compound, space group, case, method, remark, result
tetragonal PdS, -, "point defect Na_Pd (site 1 of 3), 12.5% Na substitution", HSE06, -, calculated gap between the highest occupied and lowest unoccupied levels 0.000 eV; net spin magnetisation per cell 0.998 Bohr magnetons; largest local magnetic moment (spin contribution) 0.238 Bohr magnetons
Ga₄In₂As₅Sb, #6, "point defect As_Ga⁰ (site 2 of 4), supercell size: 24 atoms", r2SCAN+D3(BJ), -, calculated gap between the highest occupied and lowest unoccupied levels 0.000 eV
Pt₂HfS₆, #148, "point defect Bi_Hf, site fraction 1/4", HSE06+D3(BJ), -, calculated gap between the highest occupied and lowest unoccupied levels 0.478 eV; largest local magnetic moment (spin contribution) 0.110 Bohr magnetons
24R-SiC, -, "point defect W_Si (site 4 of 8), 12.5% W substitution", vdW-DF2, -, calculated gap between the highest occupied and lowest unoccupied levels 0.000 eV
MoWS₂Te₂, #25, "point defect Sc_Mo (10-fold site), site fraction 1/4", HSE06, -, calculated gap between the highest occupied and lowest unoccupied levels 0.000 eV
Sb₄Te₃, #12, "point defect Sn_Sb (site 4 of 4), site fraction 1/24", HSE06+D3(BJ), -, calculated gap between the highest occupied and lowest unoccupied levels 0.000 eV
HgCd₃S₂Te₂, #38, "point defect Au_Cd (site 1 of 2), site fraction 1/12", HSE06, -, calculated gap between the highest occupied and lowest unoccupied levels 0.000 eV
PdZrSi, #62, "point defect Ge_Si, site fraction 1/8", LDA, -, calculated gap between the highest occupied and lowest unoccupied levels 0.000 eV
SnAg₂MgSe₄, #121, -, RS-DDH, -, calculated gap between the highest occupied and lowest unoccupied levels 1.003 eV
In6N5As, P3m1, -, PBEsol, -, calculated gap between the highest occupied and lowest unoccupied levels 0.000 eV
AlGa₅PSb₅, #1, -, r2SCAN-L, -, calculated gap between the highest occupied and lowest unoccupied levels 0.038 eV
Ba2HfS4, P21/m, "P substituting for S (site 1 of 3), 1 in 16", HISS, -, calculated gap between the highest occupied and lowest unoccupied levels 1.713 eV; net spin magnetisation per cell 1 Bohr magnetons; largest local magnetic moment (spin contribution) 0.495 Bohr magnetons
Sr₃As₂, #12, "point defect Ge_As, site fraction 1/14", PBEsol, "doubtful: the moment doesn't fit the electron count, so bands are partly filled on this k-mesh", calculated gap between the highest occupied and lowest unoccupied levels 0.000 eV
Y₄Sb₃Bi, #221, "point defect Se_Bi, site fraction 1/4", HSE06, -, calculated gap between the highest occupied and lowest unoccupied levels 0.000 eV
GaB4As5, Cm, "Zn substituting for Ga, 1 in 5", HSE06, -, calculated gap between the highest occupied and lowest unoccupied levels 0.000 eV
In₄As₃Sb, #25, "point defect Sn_In (next to 4 As), site fraction 1/16", HSE06, -, calculated gap between the highest occupied and lowest unoccupied levels 0.000 eV
RaHN, #107, "point defect Hᵢ⁰, supercell size: 24 atoms", DD-PBE0, -, calculated gap between the highest occupied and lowest unoccupied levels 1.134 eV; net spin magnetisation per cell 1 Bohr magnetons; largest local magnetic moment (spin contribution) 0.227 Bohr magnetons
CdS, R3m, "neutral Cd vacancy (site 2 of 3), 24-atom cell", DD-r2SCANH, -, calculated gap between the highest occupied and lowest unoccupied levels 0.000 eV; net spin magnetisation per cell 1.997 Bohr magnetons; largest local magnetic moment (spin contribution) 0.353 Bohr magnetons
BiO2, P-1, "Ir substituting for Bi (6-fold site), 1 in 12", HSE06, -, calculated gap between the highest occupied and lowest unoccupied levels 0.920 eV; net spin magnetisation per cell 2 Bohr magnetons; largest local magnetic moment (spin contribution) 1.200 Bohr magnetons
Al₃GaSb₄, #121, "point defect Sb_Ga⁰, supercell size: 32 atoms", r2SCAN+SOC, -, calculated gap between the highest occupied and lowest unoccupied levels 0.000 eV
Ga2Al5GeSb8, C2, far pair, GAM, -, calculated gap between the highest occupied and lowest unoccupied levels 0.000 eV
Ge₈S₃Te₅, #6, "point defect Hᵢ⁰, supercell size: 32 atoms", LDA, -, calculated gap between the highest occupied and lowest unoccupied levels 0.000 eV
NiFeSb₆, #12, "point defect V_Sb⁰ (site 4 of 4), supercell size: 32 atoms", HSE06, -, calculated gap between the highest occupied and lowest unoccupied levels 0.000 eV
AlWO₄, #12, "point defect B_O (site 2 of 3), site fraction 1/24", BEEF-vdW, -, calculated gap between the highest occupied and lowest unoccupied levels 0.210 eV